DFT results

1. Cu₄CaP₃ (P4/mmm, no. 123), (100) surface, terminated by CaCu₂P over Cu₂P₂ and, on the other side, terminated by Cu₂P₂ over CaCu₂P: r2SCAN meta-GGA average surface formation energy 1.05 J/m^2, average isotropic surface stress (positive = tensile) 1.0 N/m